Simulation summary

Compound	Symmetry	Case	Functional	Remark	Result	experiment
SiPh(OMe)3 adsorbed on Si(100)-(2×1), with one H on each dimer atom	-	adsorbed as the whole molecule, 0.42 per square nanometre	HSE06-D3//r²SCAN+rVV10	not checked against measurements	adsorption energy, defined as E(adsorbate/surface) − E(surface) − E(free adsorbate) -0.68 eV	-
HfCl3	P63/mcm, no. 193	-	rev-vdW-DF2	not checked against measurements; has imaginary modes; open d shells are described poorly without a U	formation energy from the elements -1.84 eV/atom	HfCl3 (phase not stated): formation enthalpy = -778 kJ/mol, or -2.02 eV/atom
Ru2Al3	I4/mmm	Ru on Al's site, the 4e Al site	RPBE	it's magnetic in only some functionals	on-site magnetic moment of the Ru point defect, component along the net moment of the supercell 0.00 Bohr magnetons	-
h-BN	P63/mmc, no. 194	Na_i	HSE06	-	nearest-neighbor Na-N distance (charge state +1) 2.40 Å; nearest-neighbor Na-N distance (charge state 0) 2.29 Å	-
the gas-phase ion-pair formation e⁻ + C2F5CH=CH2 → CF3CF2CHCH⁺ (rearranged) + H⁻ + e⁻	-	parent molecule: 3,3,4,4,4-pentafluoro-1-butene	r²SCAN-D4//ωB97X-D3(BJ)	not checked against measurements	thermochemical threshold at 0 K 12.33 eV	-
w-AlN:Sc with Sc at 8.33% of cation sites	-	film orientation (0001), biaxial strain +3%, one Al44Sc4N48 SQS, switching path: uniform, via layered hexagonal	LDA	not checked against measurements	polarisation switching barrier 133.1 meV per formula unit; energy difference between the reversed and initial states at fixed dopant positions 0.0 meV per formula unit	-
CH3N(CH2)NH2 adsorbate on Cu(111)	-	-	optB88-vdW//rev-vdW-DF2	the same calculation in rev-vdW-DF2 missed its lab check	formation energy relative to CH4(g), NH3(g) and H2(g) 3.23 eV	-
a rearranged form of hydroxylated hexagonal La2O3(0001), with OH, after replacing 2.5 OH per nm² by F	-	1.20 nm² cell	r²SCAN+rVV10	-	ΔE_vac vs. the unmodified surface (referenced to the potential deep in the slab) -0.09 eV	-
α-quartz SiO2(0001) with 9.7 geminal silanols per nm²	-	ordered monolayer of the silanetriol C12H12O3Si (O-H* + R-Si(OH)3 → O-Si(OH)2R* + H2O, R = biphenyl-4-yl), 4.87 molecules per nm², 2 per cell	rev-vdW-DF2	the silanes aren't cross-linked; includes a rearrangement of the surface	average number of bonds between adsorbate and surface, Nb 1 per molecule; bond length ⟨r(Si_mol–O_surf)⟩ 1.65 Å	-
AlN(0001), with NH2 on three in four of the top Al atoms and NH3 on the rest	-	surface N atom (bonded to 3 H and Al; donating an H bond to F, donating 2 H bonds to N; level with the adsorbate-free surface's top heavy atom) beside reacted XeF2 (split into Xe (with no bond to the surface), F (with no bond to the surface) and F (on Al)), coverage 1.00 per nm²	r²SCAN on r²SCAN+rVV10 geometries	the slab has an unscreened polarization field; other products may be lower	ground-state q_Bader(N) -1.50 e; final-state partial charge on N from Bader analysis, including the charge of the core hole -1.45 e	-
a-InGaO (In:Ga = 1:1)	-	O atom (bonded to 1 In and 2 Ga; 3.38 Å from the defect) at interstitial H (charge +1; as a hydroxyl; nearest metals Ga at 2.5 Å, Ga at 2.6 Å, In at 2.7 Å, In at 3.0 Å and In at 3.0 Å)	LAK on r²SCAN geometries	such values missed their lab check; a learned potential made the glass	¹⁷O quadrupole coupling constant (C_Q) 4.56 MHz	-
rhodium–tungsten neutral-atom pair in isolation	-	lowest-energy state found, with respect to the isolated atoms	scalar-relativistic PBE0	not checked against measurements	two-body interaction energy at 0.4 Å separation 7525.6 eV; two-body interaction energy at 0.45 Å separation 5217.8 eV; two-body interaction energy at 0.5 Å separation 3673.7 eV; two-body interaction energy at 0.6 Å separation 1965.0 eV; two-body interaction energy at 0.7 Å separation 1119.4 eV; two-body interaction energy at 0.8 Å separation 649.8 eV	-
the gas-phase dissociation InCl2(NH3) → InCl(NH3) + Cl	-	-	CCSD(T)//ωB97X-D3(BJ)	not checked against measurements	bond dissociation energy D_0 2.24 eV	-
Ga–As bond oxidation in Ga(OH)2(H2O)-AsH2 (GaAs cluster model) by aqueous H2O2	-	extra explicit H2O: 4, etchant: 1 mol/L, reaction type: multistep oxidation	B3LYP-D4/C-PCM	this method missed its lab check; the metal has fewer neighbors than in many solids, so may react far more easily than its film; the metal may hold too few waters; ωB97M-V's barriers on metals are below measured ones	Gibbs energy change at 25 °C on going from the structure at the foot of the ωB97M-V barrier to the one at its top 80.6 kJ mol⁻¹	-
HBr-mediated Sn–O bond scission in aqueous Sn(CH3)(OH)2-OSn(OH)2CH3 (a molecular model of a tin-oxo photoresist)	-	via initial addition of the incoming ligand to the metal, 1 M etchant as a preformed complex, 3 added explicit waters	ωB97M-V/C-PCM//B3LYP-D4	this method missed its lab check; no saddle was found, so a constrained structure stands in for it; includes the metal's uptake of water; the metal may hold too few waters; forms with a further bridge, which can be much lower, were left out	ΔG(isolated reactants → transition state 2) for cleavage of the Sn–O bond at 25 °C -25.8 kJ mol⁻¹	-
w-GaN:Sc with Sc at 41.7% of cation sites	-	(0001)-oriented film at 0% biaxial strain, single Ga28Sc20N48 special quasirandom structure, monodomain	r²SCAN+rVV10	-	e33^clamped-ion -0.86 C/m²; ionic contribution to the piezoelectric coefficient e33 2.85 C/m²; clamped-ion elastic constant C33 336 GPa	-
HfO2	Pca21, no. 29	H_i, μi = μi(pure element) for every species	HSE06	a lower state may be missing; not checked against measurements	ΔHf (EF = E_VBM + Eg/2) 0.41 eV; preferred defect charge q with the electron chemical potential at mid-gap 1 e; defect formation energy at the valence band maximum (q = +1) -2.63 eV; defect formation energy at the valence band maximum (q = -1) 5.46 eV	-
zircon-type HfSiO4	-	P_Si, spin-polarized, total moment 1 μB at charge state -4 and 0 μB at charge state -5	DD-r²SCAN	it has rearranged away from the named sites; one charge is never the lowest (negative U); an unsure charge correction; such values missed their lab check	relaxation energy in charge state -4, from the equilibrium geometry of charge state -5 2.01 eV; relaxation energy in charge state -5, from the equilibrium geometry of charge state -4 1.99 eV	-
GaN with 25% cation-site Sc doping in the layered-hexagonal (h-BN-type) phase, layers held planar	-	epitaxially strained to the (0001) plane of the wurtzite phase at -2% biaxial strain, single Ga36Sc12N48 SQS	r²SCAN	not checked against measurements	energy difference from the wurtzite film, E − E_film(wurtzite) 498.7 meV per formula unit	-
substitutional fluorine impurity (F_O) in an amorphous oxide of In and Ga in the atomic ratio 1:2	-	at an O site originally bonded to Ga at 1.79 Å, Ga at 1.83 Å	HSE06 (relaxed in HSE06)	a learned potential made the glass; not checked against measurements; one site in one model	trap depth Ec − Et (1-/1+) 0.05 eV	-
gas-phase electron-impact dissociative ionization e + VCl3I → VCl2I⁺ + Cl + 2e	-	-	ωB97M-V//ωB97X-D3(BJ)	not checked against measurements	thermochemical threshold at 0 K 12.10 eV	-
beta-Si3N4	P63/m, no. 176	Ge_N, charge +1, on the N site with 3 Si at 1.73 Å, atom: N with 3 Si at 1.85 Å and 1 Ge at 2.16 Å, 2.2 Å from the defect	PBEsol ΔSCF on r²SCAN geometries	such values missed their lab check	nitrogen 1s core-electron binding energy minus its value at the same site in the defect-free lattice 1.73 eV; N 1s core-level shift with respect to the site-averaged pristine bulk value 1.44 eV	-
gaseous POF2⁺	-	cation of: difluorooxophosphorus	ωB97M-V//ωB97X-D3(BJ)	-	ground-state multiplicity 1	-
gas-phase reaction SeHMe → Se + CH4	-	-	CCSD(T)//PBE0-D3(BJ)	not checked against measurements	enthalpy of reaction at 298 K 137.3 kJ mol⁻¹	-